First-principles data

Si dangling bond (backed by three Si) with added S near the interface of SiO2 on Si0.75Ge0.25(001) strained to Si, depth in Si0.75Ge0.25 = 0.8 Å, relative to interface 2 / TASK (remark: one site in one model; a lower structure may be missing; the passivant also bonds to other atoms; the defect moves or rebonds away from this site; its depth differs with its charge; the same calculation in HSE06 missed its lab check) / transition level above valence band of Si0.75Ge0.25 (+1/-1) 0.48 eV